At the DFT-PBE level, the (010) surface of WGeSi [Cmcm] (16.1 Å film) shows a density of states N(E) averaged over approximately E_F ± 0.2 eV of 0.483 states/eV per atom.
At the DFT-PBE level, CHfN2Zr2 [P-3m1] shows a density of states N(E) averaged over approximately E_F ± 0.2 eV of 0.282 states/eV per atom.
According to DFT-PBE, the GaRu3(0001) surface [P6_3/mmc] (8.6 Å thick film) has a density of states N(E) averaged over approximately E_F ± 0.2 eV of 1.367 states/eV per atom.
At the DFT (LDA) level, FPPb2 [R-3m] shows a density of states N(E) averaged over approximately E_F ± 0.2 eV of 0.044 states/eV per atom.